First-principles data

Crystal  Symmetry  Case  experiment  Functional  Remark  Result
MoS₂  -  sheet, uniaxial strain εxx = +1.5%, x ∥ shortest lattice vector  -  GFN1-xTB (tight binding)  -  harmonic mean of the directional hole effective masses 1.103 mₑ; strain energy 1.656 meV per atom; uniaxial membrane stress (negative in compression) 1.115 N/m
Mg₄S₃Te  P3m1  -  -  PBEsol+D3  -  harmonic mean of the directional hole effective masses 0.459 mₑ; VRH shear modulus G 14.35 GPa; E_VRH 39.50 GPa; elastic constant C11 76.69 GPa; elastic constant C12 45.45 GPa
SnO2  -  sheet, +1% uniaxial strain in its plane, at right angles to a shortest lattice vector  -  GGA-PBEsol  doubtful  harmonic mean of the directional hole effective masses 3.553 mₑ
Ag2InGaO4  P2/m  -  -  PW91  -  harmonic mean of the directional hole effective masses 0.676 mₑ
M'-type LuTaO₄  -  +3% equibiaxial strain in (001)  -  GGA-PBEsol  -  harmonic mean of the directional hole effective masses 2.178 mₑ; strain energy 13.61 meV per atom; average in-plane stress (σxx + σyy)/2 (tensile > 0) 5.744 GPa
ScInAl₂O₆  R3  -3% equibiaxial strain in (0001)  -  GGA-PBE  doubtful  harmonic mean of the directional hole effective masses 1.520 mₑ
wurtzite GaP  P6₃mc  -  GaP (F-43m): hole mass = 0.6 m_e (weighted average)  GGA-PBEsol  -  harmonic mean of the directional hole effective masses 0.258 mₑ
Sn₃GeSi₂N₈  Imm2  applied [001]–[010] shear of +2.25%  -  GGA-PBEsol  -  harmonic mean of the directional hole effective masses 0.828 mₑ; strain energy 3.034 meV per atom; shear stress 3.928 GPa
CdHgIn₂Al₂O₈  Pm  (001) in-plane biaxial strain of -2.4%, no out-of-plane cell relaxation  -  GGA-PBE  doubtful  harmonic mean of the directional hole effective masses 2.282 mₑ
W₂Mo₂S₇Se  P3m1  (0001) in-plane biaxial strain of +2%, no out-of-plane cell relaxation  -  PBE+D3(BJ)  doubtful: the gap is so narrow that the bands may be inverted  harmonic mean of the directional hole effective masses 0.791 mₑ
beta-TaNO  P2₁/c  under uniaxial strain of +3% in the [100] direction, other dimensions fixed  -  GGA-PBE  doubtful  harmonic mean of the directional hole effective masses 1.188 mₑ
Mg₂CdZnO₄  P4/mmm  -  -  r²SCAN  doubtful  harmonic mean of the directional hole effective masses 0.676 mₑ
SnGeSi10  Cm  -1% biaxial strain in the (100) plane  -  GLLB-SC  -  harmonic mean of the directional hole effective masses 0.224 mₑ
AuCuIn₂O₄  C2/m  -  -  vdW-DF  doubtful  harmonic mean of the directional hole effective masses 0.958 mₑ
Ag₂TaNbO₆  R3  -  -  GGA-PBE  -  harmonic mean of the directional hole effective masses 2.139 mₑ
cubic BaCl₂  -  uniaxial strain ε = -0.75% along [001]  -  r²SCAN  -  harmonic mean of the directional hole effective masses 1.241 mₑ
cubic Hf₃N₄  I4̄3d  -  -  DFT-LDA  -  harmonic mean of the directional hole effective masses 0.655 mₑ
thortveitite-type In₂Ge₂O₇  -  uniaxial strain ε = +1.2% along [001]  -  GGA-PBEsol  -  harmonic mean of the directional hole effective masses 1.271 mₑ; strain energy 0.775 meV per atom; uniaxial stress (tension positive) 1.610 GPa
HgHfCO  P3m1  -  -  optB88-vdW  doubtful: the gap is so narrow that the bands may be inverted  harmonic mean of the directional hole effective masses 1.266 mₑ
CdMnTe₂  Cm  (001) in-plane biaxial strain of +1.5%, no out-of-plane cell relaxation  -  GGA-PBEsol  doubtful  harmonic mean of the directional hole effective masses 0.359 mₑ; strain energy 3.971 meV per atom
Cs2AgYCl6  Fm-3m  -  -  DFT-LDA  -  harmonic mean of the directional hole effective masses 0.822 mₑ
Ba₂SnTiO₆  Amm2  -  -  GGA-PBEsol  doubtful  harmonic mean of the directional hole effective masses 1.111 mₑ
MgAl₂HfO₆  P4/mmm  at a pressure of 6 GPa  -  GGA-PBE  doubtful  harmonic mean of the directional hole effective masses 0.916 mₑ
WMoTe₄  P6̄m2  +1% equibiaxial strain in (0001)  -  LDA+SOC  -  harmonic mean of the directional hole effective masses 0.376 mₑ
SnGe2SiO8  Imm2  at 8 GPa  -  GGA-PBEsol  -  harmonic mean of the directional hole effective masses 1.262 mₑ
ScInN₂  P4/mmm  uniaxial strain ε = +0.75% along [001]  -  GGA-PBE  -  harmonic mean of the directional hole effective masses 0.534 mₑ; strain energy 0.385 meV per atom; uniaxial stress (tension positive) 1.495 GPa
gray Se  -  uniaxial strain ε = -0.75% along [112̄0]  unstrained Se (trigonal, P3121): hole mass = 1.4 m_e (density-of-states)  GLLB-SC  doubtful  harmonic mean of the directional hole effective masses 0.405 mₑ
CuAlTe₂  -  sheet  -  GLLB-SC  -  harmonic mean of the directional hole effective masses 0.373 mₑ
CuInSi₂O₆  C2/c  -  -  GGA-PBE  doubtful  harmonic mean of the directional hole effective masses 5.215 mₑ
39R-SiC  -  +1.5% equibiaxial strain in (0001)  unstrained SiC (phase not stated): hole mass = 1 m_e  GFN1-xTB (tight binding)  -  harmonic mean of the directional hole effective masses 0.748 mₑ
Ba3ZrSn2O9  P4/mmm  -  -  GGA-PBEsol  -  harmonic mean of the directional hole effective masses 1.828 mₑ; VRH shear modulus G 96.73 GPa; E_VRH 240.3 GPa; νH 0.242; vL (polycrystal) 6.424 km s⁻¹
BaSrCaMgSn₂O₈  P3m1  -  -  GGA-PBE  doubtful  harmonic mean of the directional hole effective masses 1.834 mₑ